{"formula": "a-In–Ga–Zn–O with cation ratio In:Ga:Zn = 4:2:3", "case": "In atom (bonded to 5 O and 1 H; to 5 O without the defect; 2.39 Å from the defect) at interstitial H (charge -1; as H on metal; nearest metals Zn at 1.7 Å, Zn at 1.8 Å, In at 2.4 Å, In at 3.2 Å and Ga at 3.2 Å)", "xc": "LAK on r2SCAN geometries", "remark": "such values missed their lab check, which had only other elements; a learned potential made the glass; usually not the lowest form at this charge; includes a lasting rearrangement of the glass", "quadrupole coupling constant C_Q of ¹¹⁵In [MHz]": -115}
{"formula": "substitutional Cl on Ti sites at the (101) twin boundary in C54 TiSi2", "case": "1.24 solute atoms per nm², with a the shortest axis and c the longest", "xc": "r2SCAN", "minimum Cl-Si distance [Å]": 2.31, "minimum Cl-Ti distance [Å]": 2.52, "Bader partial charge on the Cl solute [e]": -0.90, "expansion normal to the boundary relative to the clean boundary [Å]": 0.04}
{"formula": "hafnium silicate", "sg": "No. 141", "case": "missing hafnium atom (VHf), net spin 1 μB at charge -1 and 0 μB at charge -2", "xc": "r2SCAN", "remark": "one charge is never the lowest (negative U); this method missed its lab check", "ε(−1/−2) − E_v [eV]": 0.83, "E_c − ε(−1/−2) [eV]": 5.17}
{"formula": "a-InGaZnO4 (6.9 OH/nm²)", "case": "surface Ga atom (bonded to 4 O, and to N of the adsorbate; 0.8 Å below the adsorbate-free surface's top heavy atom) beside intact adsorbed Hf(NMe2)4, coverage 0.86 per nm²", "xc": "r2SCAN ΔSCF on r2SCAN+rVV10 geometries", "remark": "its lab check passed, but had no case like this; one small patch, and a learned potential made the glass; the surface is metastable, as it has a lower form", "Ga 2p3/2 core-level shift with respect to the substrate line [eV]": 0.03, "initial-state contribution to the substrate-referenced gallium 2p3/2 binding-energy shift [eV]": -0.18, "relaxation contribution to the Ga 2p3/2 chemical shift with respect to the substrate peak [eV]": 0.21}
{"formula": "SiH3(NMe2) adsorbed on bare wurtzite ZnO(10-10)", "case": "coverage 0.75 per nm², intact", "xc": "r2SCAN+rVV10", "remark": "not checked against measurements; at best metastable, as a reacted form is lower in r2SCAN+rVV10", "adsorption energy E_ads (negative = exothermic) [eV]": -1.52}
{"formula": "gas-phase dissociative electron attachment e⁻ + Rh(allyl)(CO) → Rh(CO)⁻ + allyl", "xc": "PBE0-D3(BJ)//ωB97X-D3(BJ)", "remark": "not checked against measurements", "0 K thermochemical limit for the reaction [eV]": 1.64}
{"formula": "Bi2Se3 monolayer on a polar α-In2Se3 monolayer", "case": "1×1 on 1×1 cells, the polar layer strained to fit, the polar layer's dipole towards Bi2Se3, which lies on its fourfold side", "xc": "r2SCAN+rVV10", "remark": "not checked against measurements", "interlayer adhesion energy [meV/Å^2]": 16.49, "perpendicular distance between facing atomic planes of neighbouring layers [Å]": 2.930, "interlayer electron transfer (polar layer → Bi2Se3) [×10¹² cm⁻²]": 1.01}
{"formula": "bare (010) surface of NiSi (space group Pnma, b < a and b < c)", "case": "C atom (in C5MoO5; bonded to O and Mo; one of 5 alike) of reacted Mo(CO)6 (split into C5MoO5 (on Ni and Si) and CO (on Ni)), coverage 0.89 per nm²", "xc": "RPBE ΔSCF on r2SCAN+rVV10 geometries", "remark": "not checked against measurements; the thin slab distorts; the surface is metastable, as it has a lower form; other products may be lower", "chemical shift ΔE_b of the C 1s photoelectron line after adding the work function of the surface without adsorbates, taking C attached to O and Mo in gas-phase Mo hexacarbonyl as zero [eV]": -2.53}
{"formula": "RuH2(CO)3 → RuH2(CO)2 + CO (gas phase)", "xc": "ωB97M-V//ωB97X-D3(BJ)", "remark": "not checked against measurements", "BDE at 0 K [eV]": 1.48}
{"formula": "(2×2)-O_fcc/Ir(111) at θ_O = 0.25", "case": "surface Ir atom (bonded to O and 9 Ir; 1.2 Å below the surface's top heavy atom; one of 12 alike)", "xc": "r2SCAN on r2SCAN+rVV10 geometries", "ground-state QTAIM charge of Ir [e]": 0.22, "Bader charge of Ir with the core hole (hole charge included) [e]": 0.05}
{"formula": "ordered GeSe0.75S0.25", "sg": "No. 2", "case": "copper in an interstitial position (Cu_i), an ordered alloy, with the pure elements as reservoirs", "xc": "HSE06", "remark": "a lower state may be missing; not checked against measurements", "formation energy with the Fermi level at midgap [eV]": 0.61, "most stable charge state with the Fermi level at midgap [e]": 1, "formation energy at the VBM for charge state +1 [eV]": -0.12}
{"formula": "one Au adatom on free-standing monolayer 1H-MoS2 with one Mo replaced by Re", "case": "at the transition state for passing through", "xc": "r2SCAN+rVV10", "perpendicular distance from the mid-plane of the sheet [Å]": 0.00, "net Bader charge of Au [e]": -0.15, "Hirshfeld magnetic moment of Au [μB]": 0.00, "N↑ − N↓ [μB]": 0, "shortest Au-S distance [Å]": 2.36, "shortest Au-Re distance [Å]": 2.47}
{"formula": "an isolated pair of neutral P and Nb atoms", "case": "lowest electronic state found, spin-unrestricted", "xc": "scalar-relativistic CCSD(T)", "remark": "unlike r2SCAN's", "number of spin-up minus spin-down electrons with the atoms 0.25 Å apart": 0.00, "number of spin-up minus spin-down electrons with the atoms 0.3 Å apart": 0.00, "number of spin-up minus spin-down electrons with the atoms 0.35 Å apart": 0.00, "number of spin-up minus spin-down electrons with the atoms 0.4 Å apart": 0.00, "number of spin-up minus spin-down electrons with the atoms 1 Å apart": 0.00}
{"formula": "wurtzite AlN alloyed with Ca and Hf at 16.7% and 16.7% of the cation sites, respectively", "case": "(0001) film at +2% biaxial strain, one quasi-random Al32Ca8Hf8N48 cell", "xc": "PBEsol", "remark": "the same calculation in r2SCAN+rVV10 missed its lab check", "optical dielectric constant normal to the c-axis": 5.45, "electronic dielectric constant along [0001]": 5.71}
{"formula": "single Sb atom on free-standing graphene with a six-atom vacancy (one ring removed) whose 6 edge atoms are each terminated by one F", "case": "where it lands", "xc": "r2SCAN+rVV10", "remark": "this method missed its lab check", "perpendicular distance from the mid-plane of the sheet [Å]": 4.06}
{"formula": "MoO(EtCp) adsorbed on Mo(110)", "xc": "rev-vdW-DF2", "shortest Mo-Mo bond length at the adsorbate/surface interface [Å]": 2.42, "nearest-neighbour C_ads–Mo_surf distance [Å]": 2.26, "nearest-neighbour H_ads–Mo_surf distance [Å]": 2.13, "nearest-neighbour O_ads–Mo_surf distance [Å]": 2.10, "max. C-C bond length (adsorbate) [Å]": 1.53, "maximum Mo–C bond distance in the adsorbate [Å]": 2.40}
{"formula": "normal Hf-O bond near the interface of a-HfO2 on a-Al2O3", "case": "1.3 Å into the amorphous HfO2 from interface 1, total charge 0, reaction: Hf-O + H2 → Hf-H + H-O", "xc": "HISS", "remark": "one path at one site in one model; the bonds that change differ from those named; not checked against measurements", "E_IS − E(site⁰) − E(H2, gas) [eV]": 1.28, "ΔE_TS vs. neutral site + H2(g) [eV]": 1.44, "energy of the final state with respect to the neutral site plus free H2 [eV]": 0.46}
{"formula": "zinc-blende gallium phosphide", "sg": "No. 216", "case": "missing phosphorus atom (VP), charge -2, spin 1/2, about C2 symmetry, nucleus: Ga with 3 P at 2.41 to 2.57 Å and 1 Ga at 2.84 Å, with the most spin, mean of 2 alike", "xc": "r2SCAN on HSE06 geometries", "remark": "this charge is never the stable one; the isotropic part lacks core polarization; in a test radical the isotropic part was over 25% off the all-electron value", "isotropic hyperfine parameter a(⁶⁹Ga) [MHz]": 1384, "Ga-69 dipolar hyperfine constant A_dip (A∥ = A_iso + 2A_dip) [MHz]": 22.9}
{"formula": "gaseous NH2OH⁻", "case": "doublet, in loosely held pieces, anion of: hydroxylamine", "xc": "ωB97X-D3(BJ)", "remark": "the ion is at best metastable", "r(N-O) [Å]": 2.710, "shortest O–H distance [Å]": 0.963, "shortest N–H distance [Å]": 1.029}
{"formula": "aluminum vacancy defect on the (111)-oriented surface of CsCl-type NiAl terminated by Al atoms", "case": "ideal cut, lowest-energy termination", "xc": "PBEsol", "remark": "not checked against measurements; this ideal face wouldn't be stable in equilibrium", "E_f^eff at 300 °C (relative to stoichiometric bulk) [eV]": 0.53}
{"formula": "hafnium", "sg": "No. 194", "case": "cobalt diffusion via vacancies, on Hf's site, paired with a vacancy of Hf", "xc": "r2SCAN", "remark": "this method missed its lab check on differences between solutes; a lower path may be missing; may be too low, as another hop didn't converge", "intrinsic diffusion activation energy (equilibrium vacancies) [eV]": 3.26, "E_a for diffusion at constant c_v [eV]": 0.74}
{"formula": "Si-O hydrolysis step in acidic wet etching of low-k OSG (modeled by the Si(OSiH3)(CH3)2-OSiH3 cluster) with aqueous H3O⁺", "case": "3 further explicit waters, etchant at 1 mol/L, associative path", "xc": "PBE0-D3(BJ)/SMD//B3LYP-D4", "remark": "this method missed its lab check; probably too high, as the hydronium must stay beside the bond", "G_rel of the reactant complex (RC) at 25 °C, with the infinitely separated reactants set to zero [kJ/mol]": 27.3, "Gibbs free energy difference ΔG at 25 °C of transition state 1 (Si-O formation accompanied by H transfer) with respect to the sum of the isolated reactants [kJ/mol]": 90.5, "G_rel of the intermediate (adduct, 25 °C, separated reactants as reference) [kJ/mol]": 84.3, "Gibbs free energy of the product complex relative to the separated reactants at 25 °C [kJ/mol]": 47.2}
{"formula": "Ga2O3 (amorphous)", "case": "O atom (bonded to 3 Ga; 2.89 Å from the defect) at an O vacancy (charge 0; the missing O was bonded to 3 Ga; nearest metals Ga at 1.4 Å, Ga at 1.5 Å, Ga at 2.3 Å, Ga at 3.2 Å and Ga at 3.6 Å)", "xc": "HSE06 on r2SCAN geometries", "remark": "such values missed their lab check; a learned potential made the glass", "¹⁷O QCC (C_Q) [MHz]": 4.05}
{"formula": "a-In–Ga–Zn–O with cation ratio In:Ga:Zn = 1:1:4", "case": "O atom (bonded to 1 Ga and 2 Zn; 3.27 Å from the defect) at an O vacancy holding one H (charge -1; as H on metal; the missing O was bonded to 4 Zn; nearest metals Zn at 1.9 Å, Zn at 2.1 Å, Zn at 2.1 Å, Zn at 2.8 Å and Zn at 3.0 Å)", "xc": "LAK on r2SCAN geometries", "remark": "such values missed their lab check; a learned potential made the glass; it may ionize in a larger cell; metals trap two of the electrons, and in HSE06 such forms are almost never as stable as charge +1", "¹⁷O QCC (C_Q) [MHz]": -3.91}